monoclinic S$_{4}$ScTa (P2/m, No. 10) was studied in rev-vdW-DF2, where its electronic density of states near the Fermi level (within about 0.2 eV) equals 0.091 states/eV per atom.